Formula; Space group; Functional; Result
AuCaLaPt; Amm2, No. 38; DFT-r2SCAN; product of resistivity and electron mean free path along the least favourable axis 23.3 ×10⁻¹⁶ Ω m²
In5Mg6Sn; Immm, No. 71; DFT-r2SCAN; product of resistivity and electron mean free path along the least favourable axis 11.3 ×10⁻¹⁶ Ω m²
As4Ir3Sr2; Fmmm, No. 69; DFT-r2SCAN; product of resistivity and electron mean free path along the least favourable axis 31.6 ×10⁻¹⁶ Ω m²
Al5Pt3Sc2; Cmc21, No. 36; DFT-r2SCAN; product of resistivity and electron mean free path along the least favourable axis 74.2 ×10⁻¹⁶ Ω m²
AlIn2LaMg; I-4m2, No. 119; DFT-r2SCAN; product of resistivity and electron mean free path along the least favourable axis 25.0 ×10⁻¹⁶ Ω m²
Mo2N5Sr2; Pmm2, No. 25; DFT-r2SCAN; product of resistivity and electron mean free path along the least favourable axis 41.3 ×10⁻¹⁶ Ω m²
BaIr4Si4; I4/m, No. 87; DFT-r2SCAN; product of resistivity and electron mean free path along the least favourable axis 51.8 ×10⁻¹⁶ Ω m²
LaPtRhSn2; P4/nmm, No. 129; DFT-r2SCAN; product of resistivity and electron mean free path along the least favourable axis 77.1 ×10⁻¹⁶ Ω m²
B4Ca2Ni2Rh3; Fmmm, No. 69; DFT-r2SCAN; product of resistivity and electron mean free path along the least favourable axis 42.4 ×10⁻¹⁶ Ω m²
Ca3Cu4Si4; Immm; DFT-r2SCAN; product of resistivity and electron mean free path along the least favourable axis 23.8 ×10⁻¹⁶ Ω m²
CoNiTe4; C2/m, No. 12; r2SCAN+rVV10; product of resistivity and electron mean free path along the least favourable axis 36.1 ×10⁻¹⁶ Ω m²
BaIn4Ni; Pmma, No. 51; DFT-r2SCAN; product of resistivity and electron mean free path along the least favourable axis 26.5 ×10⁻¹⁶ Ω m²
Y8C3S; R-3m; r2SCAN+rVV10; "product of resistivity and electron mean free path along the least favourable axis 70.6 ×10⁻¹⁶ Ω m²; current spin polarization 1 %"
GaNi2Zn2; C2/m, No. 12; DFT-r2SCAN; product of resistivity and electron mean free path along the least favourable axis 17.0 ×10⁻¹⁶ Ω m²
NaTlN; C2/m; DFT-r2SCAN; product of resistivity and electron mean free path along the least favourable axis 40.0 ×10⁻¹⁶ Ω m²
Al4IrSr; Cmcm, No. 63; DFT-r2SCAN; product of resistivity and electron mean free path along the least favourable axis 27.9 ×10⁻¹⁶ Ω m²
Ba2Ga5Ir2; P4/mmm, No. 123; DFT-r2SCAN; product of resistivity and electron mean free path along the least favourable axis 53.6 ×10⁻¹⁶ Ω m²
Mo5Ta; Cmmm, No. 65; DFT-r2SCAN; product of resistivity and electron mean free path along the least favourable axis 9.13 ×10⁻¹⁶ Ω m²
B4Ba2Ir5; Fmmm, No. 69; DFT-r2SCAN; product of resistivity and electron mean free path along the least favourable axis 24.7 ×10⁻¹⁶ Ω m²
ZrTi2Rh3; P4/mmm; DFT-r2SCAN; "product of resistivity and electron mean free path along the least favourable axis 26.0 ×10⁻¹⁶ Ω m²; current spin polarization 3 %"
C4GaV8; C2/m, No. 12; DFT-r2SCAN; product of resistivity and electron mean free path along the least favourable axis 28.5 ×10⁻¹⁶ Ω m²
Ca3Rh2Zn4; C2/m; DFT-r2SCAN; product of resistivity and electron mean free path along the least favourable axis 31.2 ×10⁻¹⁶ Ω m²
AlMg2Mn3S8; C2/m, No. 12; DFT-r2SCAN; "product of resistivity and electron mean free path along the least favourable axis 85.1 ×10⁻¹⁶ Ω m²; current spin polarization 45 %"
BaNiRh2; R3m; DFT-r2SCAN; product of resistivity and electron mean free path along the least favourable axis 355 ×10⁻¹⁶ Ω m²
NiSr2Zn2; C2/m, No. 12; DFT-r2SCAN; product of resistivity and electron mean free path along the least favourable axis 29.9 ×10⁻¹⁶ Ω m²
CuInZr2; P4/mmm, No. 123; DFT-r2SCAN; product of resistivity and electron mean free path along the least favourable axis 28.2 ×10⁻¹⁶ Ω m²
Al7Th2; Pbam, No. 55; DFT-r2SCAN; product of resistivity and electron mean free path along the least favourable axis 23.1 ×10⁻¹⁶ Ω m²
Pd12Ti3Zn; P4/mmm, No. 123; DFT-r2SCAN; product of resistivity and electron mean free path along the least favourable axis 33.0 ×10⁻¹⁶ Ω m²
GaRu3W2; P4/mmm, No. 123; DFT-r2SCAN; product of resistivity and electron mean free path along the least favourable axis 13.9 ×10⁻¹⁶ Ω m²
Cu2La2Mg3; C2/m, No. 12; DFT-r2SCAN; product of resistivity and electron mean free path along the least favourable axis 26.6 ×10⁻¹⁶ Ω m²
AlNZr3; Cmcm, No. 63; DFT-r2SCAN; product of resistivity and electron mean free path along the least favourable axis 57.2 ×10⁻¹⁶ Ω m²
GaRuZr; P-62m, No. 189; DFT-r2SCAN; product of resistivity and electron mean free path along the least favourable axis 16.5 ×10⁻¹⁶ Ω m²